Calculated properties

β-TiAl2O5 (+2.4% uniaxial strain along [010], other dimensions held) was studied in rigid-ion Morse (force field) (remark: doubtful: it relaxed to a cell whose proportions differ from the given one's by over 8%), where its energy relative to the unstrained cell equals 5.203 meV/atom and its uniaxial stress, positive in tension equals 6.577 GPa.

Within SCAN+rVV10, zinc-blende CdSe (space group F-43m, No. 216) (+2.4% biaxial strain in the (110) plane, other dimensions held) is found to have an energy relative to the unstrained cell of 10.51 meV/atom and a mean in-plane stress, positive in tension of 2.779 GPa.

Within PET-OMat-S (machine-learned potential), CdB2PbO6 (space group R-3) (+2.4% biaxial strain in the (10-10) plane) is found to have an energy relative to the unstrained cell of 6.914 meV/atom and a mean in-plane stress, positive in tension of 3.766 GPa.

Zn5STe4 (space group R3m) (+1.12% shear strain between [11-20] and [0001]) was studied in r2SCAN, where its energy relative to the unstrained cell equals 0.240 meV/atom and its shear stress equals 0.257 GPa.

Within r2SCAN, zinc-blende BeS (-1.5% biaxial strain in the (111) plane) is found to have an energy relative to the unstrained cell of 5.113 meV/atom and a mean in-plane stress, positive in tension of -3.767 GPa.

AuAgBr2Cl2 (space group P-1, No. 2) (-4.5% biaxial strain in the (001) plane, other dimensions held) was studied in rVV10, where its energy relative to the unstrained cell equals 20.17 meV/atom and its mean in-plane stress, positive in tension equals -3.192 GPa.

stannite CdCu2GeSe4 (space group I-42m, No. 121) (-1.2% biaxial strain in the (001) plane) was studied in PET-OMAD-S (machine-learned potential), where its energy relative to the unstrained cell equals 1.364 meV/atom and its mean in-plane stress, positive in tension equals -0.813 GPa.

Within PBEsol, Hg3Cd2STe4 (space group Cm, No. 8) (-2.4% uniaxial strain along [010], other dimensions held) is found to have an energy relative to the unstrained cell of 4.034 meV/atom and a uniaxial stress, positive in tension of -1.688 GPa.